## (100) tetragonal Ba1 Ga1 Zn3 surface (I4mm, tetragonal), 9.0-Å-thick slab
LDA results
remark: doubtful
mean density of states in a window of roughly ±0.2 eV centred on EF: 0.604 states/eV per atom

## rhombohedral Sc2 Si1 Te1 (R-3m, rhombohedral)
LDA results
mean density of states in a window of roughly ±0.2 eV centred on EF: 0.205 states/eV per atom
mean Fermi speed: 5.514 10⁵ m/s

## (110) monoclinic C2 Hf8 N3 surface (C2/m, monoclinic), 11.0-Å-thick slab
LDA results
mean density of states in a window of roughly ±0.2 eV centred on EF: 0.628 states/eV per atom

## (100) tetragonal Ba1 La2 O2 surface (I4/mmm, tetragonal), 8.3-Å-thick slab
r2SCAN results
mean density of states in a window of roughly ±0.2 eV centred on EF: 0.869 states/eV per atom

## (001) orthorhombic Co1 Y3 surface (Pnma, orthorhombic), 6.2-Å-thick slab
r2SCAN+rVV10 results
mean density of states in a window of roughly ±0.2 eV centred on EF: 1.171 states/eV per atom

## monoclinic Nb1 S5 Te1 W2 (Cm, monoclinic), two-dimensional (2D) nanosheet, 1-layer slab
LDA results
mean density of states in a window of roughly ±0.2 eV centred on EF: 0.373 states/eV per atom

## orthorhombic In1 Ti5 (Amm2, orthorhombic)
HSE06 results
mean density of states in a window of roughly ±0.2 eV centred on EF: 0.670 states/eV per atom

## (010) orthorhombic Hf3 Mo2 Pd1 surface (Cmmm, orthorhombic), 20.6-Å-thick slab
PBEsol results
mean density of states in a window of roughly ±0.2 eV centred on EF: 1.018 states/eV per atom

## (10-10) rhombohedral Au4 La1 Mg2 Zn1 surface (R-3m, rhombohedral), 5.2-Å-thick slab
PBEsol results
mean density of states in a window of roughly ±0.2 eV centred on EF: 0.498 states/eV per atom

## (100) monoclinic Au2 Cu5 Pd4 surface (C2/m, monoclinic), 19.2-Å-thick slab
OFR2 results
remark: doubtful
mean density of states in a window of roughly ±0.2 eV centred on EF: 0.342 states/eV per atom

## HfCu2Al (P63/mmc), (10-10) surface, 7.2 Å film
HSE06 results
mean density of states in a window of roughly ±0.2 eV centred on EF: 0.354 states/eV per atom

## (010) orthorhombic Al1 La2 Si1 surface (Amm2, orthorhombic), 11.2-Å-thick slab
PBEsol+SOC results
mean density of states in a window of roughly ±0.2 eV centred on EF: 1.005 states/eV per atom